First-principles data

Task: estimate the r2SCAN+rVV10 result for LaRb₂Te₄Y [P2/m].
Answer: distance to the next valence band 0.00 eV